Computed values

Task: estimate the GGA-PBEsol result for fluorite-type AuGa2.
Answer: density of states within about 0.2 eV of the Fermi energy 0.327 states/eV per atom and average v_F 11.27 10⁵ m/s

Task: estimate the r²SCAN result for the (001) surface of Ta2NbSi6 (tantalum niobium silicide) [C222, orthorhombic] (13.1 Å film).
Answer: density of states within about 0.2 eV of the Fermi energy 0.609 states/eV per atom

Task: estimate the PW91 result for the (10-10) surface of BaTl2 [P63/mmc] (9.1 Å film).
Answer: density of states within about 0.2 eV of the Fermi energy 1.060 states/eV per atom

Task: estimate the GGA-PBEsol result for ordered Si0.5Ge0.25Sn0.25 [P3m1, trigonal] (remark: doubtful).
Answer: density of states within about 0.2 eV of the Fermi energy 0.066 states/eV per atom

Task: estimate the PW91 result for the (100) surface of Ru-Cu-Al compound Ru2CuAl [Pmn21, orthorhombic] (8.6 Å film).
Answer: density of states within about 0.2 eV of the Fermi energy 0.883 states/eV per atom

Task: estimate the r²SCAN result for a (001) film of Ni-Fe compound NiFe (about 9 Å thick ({110} on the underlying cubic axes), with Mn for the outermost Fe).
Answer: density of states within about 0.2 eV of the Fermi energy 0.816 states/eV per atom, DOS spin polarization near E_F -62.10 % and maximum atom-resolved spin moment 3.988 Bohr magnetons

Task: estimate the revPBE+D3(BJ) result for β-brass (CuZn).
Answer: density of states within about 0.2 eV of the Fermi energy 0.252 states/eV per atom and average v_F 13.45 10⁵ m/s

Q: What does GGA-PBE give for a (11-20) film of Ti (about 7 Å thick) (remark: doubtful)?
A: The density of states within about 0.2 eV of the Fermi energy is 1.064 states/eV per atom.

Task: estimate the GGA-PBE result for the (111) surface of iron (Fe) [Fm-3m, cubic] (9.8 Å film) (remark: doubtful).
Answer: density of states within about 0.2 eV of the Fermi energy 1.790 states/eV per atom

Task: estimate the DFT-LDA result for GeMoSi(110) [I4mm, tetragonal] (6.8 Å film).
Answer: density of states within about 0.2 eV of the Fermi energy 0.705 states/eV per atom

Q: What does rev-vdW-DF2 give for ordered TiGe0.5Si1.5(001) [P2/c, monoclinic] (8.6 Å film)?
A: The density of states within about 0.2 eV of the Fermi energy is 0.697 states/eV per atom.

Q: What does WC give for the (11-20) surface of Au-Ag compound AuAg [R-3m, rhombohedral] (4.4 Å film)?
A: The density of states within about 0.2 eV of the Fermi energy is 0.276 states/eV per atom.

Q: What does GGA-PBEsol give for ordered Ta0.5Nb0.5C(10-10) [P-3m1, trigonal] (13.5 Å film) (remark: doubtful)?
A: The density of states within about 0.2 eV of the Fermi energy is 0.458 states/eV per atom.

Task: estimate the GGA-PBE result for the (010) surface of CoAuSi2 (cobalt gold silicide) [Pmc21, orthorhombic] (12.0 Å film).
Answer: density of states within about 0.2 eV of the Fermi energy 0.586 states/eV per atom

Q: What does GGA-PBE give for the (110) surface of Ni-In compound NiIn4 [Ccce, orthorhombic] (11.1 Å film)?
A: The density of states within about 0.2 eV of the Fermi energy is 0.544 states/eV per atom.

Task: estimate the GGA-PBE result for the (11-20) surface of ScV2N2Br [P-6m2] (9.4 Å film).
Answer: density of states within about 0.2 eV of the Fermi energy 0.685 states/eV per atom

Q: What does DFT-LDA give for the (11-20) surface of Ag-Cu compound AgCu [P3m1, trigonal] (4.1 Å film)?
A: The density of states within about 0.2 eV of the Fermi energy is 0.282 states/eV per atom.

Task: estimate the GGA-PBE result for CuPSiZr(100) [P4/nmm, tetragonal] (7.1 Å film).
Answer: density of states within about 0.2 eV of the Fermi energy 0.492 states/eV per atom

Q: What does WC give for the (110) surface of lanthanum diantimonide (LaSb2) [Cmce, orthorhombic] (8.9 Å film)?
A: The density of states within about 0.2 eV of the Fermi energy is 0.585 states/eV per atom.

Q: What does GGA-PBE give for a (110) film of Fe-Ni compound Fe3Ni2 (about 8 Å thick ({321} on the underlying cubic axes), with Ru for the outermost Fe)?
A: The density of states within about 0.2 eV of the Fermi energy is 1.096 states/eV per atom, the DOS spin polarization near E_F is -29.70 % and the maximum atom-resolved spin moment is 2.691 Bohr magnetons.

Task: estimate the GGA-PBEsol result for ordered NiP0.5As0.5(010) [C2/m, monoclinic] (7.0 Å film).
Answer: density of states within about 0.2 eV of the Fermi energy 0.472 states/eV per atom

Q: What does PBE+D3(BJ) give for a sheet of As2Br2HfZr [P2/m, monoclinic] (1 layer)?
A: The density of states within about 0.2 eV of the Fermi energy is 0.223 states/eV per atom.

Task: estimate the GGA-PBEsol result for the (001) surface of W-Mo compound WMo2 [Fmmm, orthorhombic] (6.6 Å film).
Answer: density of states within about 0.2 eV of the Fermi energy 0.939 states/eV per atom

Task: estimate the rev-vdW-DF2 result for the (11-20) surface of Au-Ag-Sn compound Au2AgSn [P-6m2, hexagonal] (8.4 Å film).
Answer: density of states within about 0.2 eV of the Fermi energy 0.256 states/eV per atom

Q: What does LDA (VWN) give for a (100) film of Ta-Mo compound TaMo (about 10 Å thick, with Nb for the outermost Ta)?
A: The density of states within about 0.2 eV of the Fermi energy is 1.330 states/eV per atom.

Task: estimate the GGA-PBEsol result for the (001) surface of CoPdSi2 (cobalt palladium silicide) [P21, monoclinic] (9.2 Å film).
Answer: density of states within about 0.2 eV of the Fermi energy 0.565 states/eV per atom

Task: estimate the DFT-LDA result for CGe2Pb [P-6m2, hexagonal].
Answer: density of states within about 0.2 eV of the Fermi energy 0.131 states/eV per atom

Q: What does GGA-PBEsol give for the (10-10) surface of Pt2CuAl6 [P-3m1] (3.6 Å film)?
A: The density of states within about 0.2 eV of the Fermi energy is 0.622 states/eV per atom.

Task: estimate the GGA-PBE result for orthorhombic osmium diboride(100) (4.3 Å film).
Answer: density of states within about 0.2 eV of the Fermi energy 0.402 states/eV per atom

Q: What does GGA-PBEsol give for the (001) surface of CoRu [Cmcm] (7.8 Å film)?
A: The density of states within about 0.2 eV of the Fermi energy is 1.484 states/eV per atom, the DOS spin polarization near E_F is -5.68 % and the maximum atom-resolved spin moment is 1.331 Bohr magnetons.

Q: What does vdW-DF-C09 give for SrNi2Ge2 [I4/mmm]?
A: The density of states within about 0.2 eV of the Fermi energy is 0.629 states/eV per atom.

Task: estimate the GGA-PBE result for Rh3Te4 (rhodium telluride) [C2/m, monoclinic].
Answer: density of states within about 0.2 eV of the Fermi energy 0.549 states/eV per atom